When a neutral silicon-on-palladium antisite (Si_Pd) (11-fold site) in Pd6GeSi2 in No. 143 (27-atom supercell, elemental reference states) is calculated with PET-MAD-S 1.6 (machine-learned potential), the ΔEf is 1.8 eV.

We ran DFT (PBEsol) on Cl substituting for S in a sheet of GeSSe (1 in 12) (remark: doubtful) and found that its WF is 5.9 eV.

We ran DFT (PBE) on a bismuth-on-selenium substitution (Bi_Se) (next to 6 Ge) in a sheet of ScGe2SbSe5 (5% Bi substitution) (remark: doubtful) and found that its WF is 4.8 eV.

We ran DFT (PBEsol) on the (11-20) face of FePd in No. 166 (film thickness 6.7 Å) and found that its near-Fermi-level density of states (DOS, window half-width ≈ 0.2 eV) is 0.982 states/eV per atom and its near-EF spin polarization is -53.68 %.

We ran DFT-LDA on a free-standing 2D crystal of HfSSe in No. 164 (number of layers: 2) (remark: doubtful) and found that its electron affinity χ is 5.3 eV.

When the (001) face of rutile HfO2 (film thickness 6.4 Å) is calculated with DFT (PBE), the mean nearest-neighbour distance is 1.950 Å, the slab thickness between the outermost nuclei is 4.975 Å and the smallest interatomic separation is 1.927 Å.

When a free-standing 2D crystal of W2MoS5Se in No. 8 (number of layers: 2) is calculated with DFT-LDA (remark: doubtful), the VBM depth below vacuum is 5.8 eV.

When the (100) face of Mg5ZnO6 in No. 12 (film thickness 19.2 Å) is calculated with DFT (PBE), the electron affinity χ is 1.9 eV.

We ran DFT (PBEsol) on SrF2 in No. 139 ((001) biaxial strain, ε∥ = -2.25%) and found that its unit-cell parameter a is 3.987 Å and its c is 5.864 Å.

When a copper-on-zinc substitution (Cu_Zn) in ZnO in No. 216 (1 out of 16) is calculated with MACE-MPA-0+D3(BJ) (machine-learned potential), the substitutional energy is 2.4 eV.

We ran DFT (PBE) on the neutral sulfur self-interstitial (S_i) in orthorhombic InS (In-rich limit, 32-atom supercell) (remark: doubtful: it includes the strain energy of another functional's geometry) and found that its ΔEf is 2.6 eV.

When a neutral vacant germanium site (Va_Ge) (site 2 of 2) in ordered Ge0.75Si0.25O2 in No. 71 (36-atom host supercell) is calculated with DFT (PBE), the average nearest-neighbor outward relaxation at the defect site is 0.076 Å and the max. displacement of host atoms is 0.114 Å.

We ran DFT (PBEsol) on the (100) face of ThSbTe in No. 129 (film thickness 10.9 Å) and found that its WF is 3.8 eV.

When Co substituting for Ni in TiNiSi4 in P4/mmm (1 in 4) is calculated with DFT (PBEsol), the substitutional energy is -0.1 eV.

When the (010) face of SnSi3CGe3 in No. 8 (film thickness 7.6 Å) is calculated with vdW-DF (remark: doubtful: it includes the strain energy of another functional's geometry), the surface energy σ is 1.0 J m-2.

Experimentally, Ge (Fd-3m) has a bulk modulus of 77.2 GPa (diamond, 298 K). We ran GFN1-xTB (tight binding) on diamond-cubic Ge in Fd-3m and found that its bulk modulus B0 is 69 GPa.

When a free-standing 2D crystal of BiSbSe3 in No. 160 (number of layers: 3) is calculated with MS2 (remark: doubtful), the VBM depth below vacuum is 5.3 eV.

Experiment gives undoped ZrO2 (phase not stated) a band gap of 5.8 eV. When a neutral O vacancy (2-fold site) in ZrO2 in Pnma (24-atom cell) is calculated with PBE0@PBE, the calculated largest gap near EF is 3.981 eV and the calculated E_gap (HOMO-LUMO) is 2.960 eV.

When a neutral vacant nickel site (Va_Ni) (site 2 of 2) in MgNi4S8 in No. 166 (26-atom host supercell) is calculated with DFT-LDA, the near-Fermi-level density of states (DOS, window half-width ≈ 0.4 eV) is 0.537 states/eV per atom.

We ran DFT (PBEsol) on the (110) face of CsCl-type FeRh (film thickness 6.3 Å) and found that its surface energy σ is 2.3 J m-2.

We ran DFT (PBEsol) on the (100) face of Hf4PtCd in No. 12 (film thickness 11.3 Å) and found that its WF is 4.3 eV.

When Se substituting for P (next to 4 Al) in GaAl4P5 in I-4 (1 in 15) is calculated with DFT-LDA, the substitutional energy is 0.5 eV.

When a neutral Zn vacancy (4-fold site) in Ni3Zn2O8 in P63mc (26-atom cell) is calculated with DFT (r2SCAN), the total magnetization of the cell is 2 μB and the largest on-site spin moment is 0.425 μB.

We ran DFT (PBE) on the (010) face of PbGeO4 in No. 65 (film thickness 3.4 Å) and found that its surface energy σ is 1.1 J m-2.